{"formula": "GaMnMg2LaP4", "sg": "P3m1, no. 156", "xc": "r2SCAN+rVV10", "density [g/cm^3]": 3.84, "E_compound − E_competing phases [meV per atom]": 58, "atomization energy per atom [eV per atom]": 4.04, "electronic DOS g(EF) [per eV per atom]": 0.06}
{"formula": "calcium manganese oxide CaMnO3", "sg": "Pnma, no. 62", "xc": "r2SCAN+U", "density [g/cm^3]": 4.61, "E_compound − E_competing phases [meV per atom]": 12}
{"formula": "magnesium carbide MgC", "sg": "P4/mmm, no. 123", "xc": "r2SCAN+rVV10", "density [g/cm^3]": 2.13, "E_compound − E_competing phases [meV per atom]": 163, "atomization energy per atom [eV per atom]": 4.60}
{"formula": "MnP", "sg": "F-43m", "xc": "r2SCAN meta-GGA", "density [g/cm^3]": 3.42, "E_compound − E_competing phases [meV per atom]": 343, "atomization energy per atom [eV per atom]": 3.52, "electronic DOS g(EF) [per eV per atom]": 0.35, "measured": "MnP (Pnma): density = 5.71 g/cm³"}
{"formula": "magnesium tin oxide MgSnO", "sg": "Pmmm, no. 47", "xc": "r2SCAN+rVV10", "density [g/cm^3]": 5.82, "E_compound − E_competing phases [meV per atom]": 57, "atomization energy per atom [eV per atom]": 4.67, "electronic DOS g(EF) [per eV per atom]": 0.15}
{"formula": "lanthanum scandium silicide LaSc3Si3", "sg": "Cmcm, no. 63", "xc": "r2SCAN meta-GGA", "density [g/cm^3]": 3.95, "E_compound − E_competing phases [meV per atom]": 144, "atomization energy per atom [eV per atom]": 4.98, "electronic DOS g(EF) [per eV per atom]": 0.65}
{"formula": "SrFeSi2O6", "sg": "C2221", "xc": "r2SCAN+U", "density [g/cm^3]": 3.50, "E_compound − E_competing phases [meV per atom]": 24}
{"formula": "cobalt nickel silicide CoNi5Si3", "sg": "Pnma, no. 62", "xc": "r2SCAN meta-GGA", "density [g/cm^3]": 7.58, "E_compound − E_competing phases [meV per atom]": 0, "atomization energy per atom [eV per atom]": 5.16, "electronic DOS g(EF) [per eV per atom]": 0.38}
{"formula": "Y-Mn-Co-Ga compound Y2Mn2CoGa", "sg": "C2/m, no. 12", "xc": "r2SCAN meta-GGA", "density [g/cm^3]": 6.24, "E_compound − E_competing phases [meV per atom]": 143, "atomization energy per atom [eV per atom]": 3.95, "electronic DOS g(EF) [per eV per atom]": 0.64}
{"formula": "Mn-Pd compound Mn24Pd5", "sg": "C2, no. 5", "xc": "r2SCAN meta-GGA", "density [g/cm^3]": 7.38, "E_compound − E_competing phases [meV per atom]": 88, "atomization energy per atom [eV per atom]": 3.48, "electronic DOS g(EF) [per eV per atom]": 0.54}
{"formula": "Mn-Ni-Cu compound Mn2NiCu", "sg": "I4/mmm, no. 139", "xc": "r2SCAN meta-GGA", "density [g/cm^3]": 7.86, "E_compound − E_competing phases [meV per atom]": 50, "atomization energy per atom [eV per atom]": 3.89, "electronic DOS g(EF) [per eV per atom]": 0.38}
{"formula": "lithium gadolinium chloride LiGdCl2", "sg": "P63/mmc, no. 194", "xc": "r2SCAN meta-GGA", "density [g/cm^3]": 4.85, "E_compound − E_competing phases [meV per atom]": 137, "atomization energy per atom [eV per atom]": 3.84}
{"formula": "copper chloride CuCl2", "sg": "I41/a, no. 88", "xc": "r2SCAN meta-GGA", "density [g/cm^3]": 3.38, "E_compound − E_competing phases [meV per atom]": 29, "atomization energy per atom [eV per atom]": 2.89, "measured": "CuCl2 (C2/m): cohesive energy = 2.85 eV per atom (heats of formation); CuCl2 (phase not stated): density = 3.4 g/cm³ (monoclinic crystals)"}
{"formula": "vanadium aluminum arsenide V2AlAs3", "sg": "Amm2, no. 38", "xc": "r2SCAN+rVV10", "density [g/cm^3]": 5.32, "E_compound − E_competing phases [meV per atom]": 66, "atomization energy per atom [eV per atom]": 4.38, "electronic DOS g(EF) [per eV per atom]": 0.20}
{"formula": "cubic spinel Rh2LiO4", "xc": "DFT (PBEsol)", "density [g/cm^3]": 6.06, "E_compound − E_competing phases [meV per atom]": 13, "electronic DOS g(EF) [per eV per atom]": 0.85}
{"formula": "molybdenum selenide MoSe3", "sg": "P1, no. 1", "xc": "r2SCAN+rVV10", "density [g/cm^3]": 6.11, "E_compound − E_competing phases [meV per atom]": 24, "atomization energy per atom [eV per atom]": 4.07}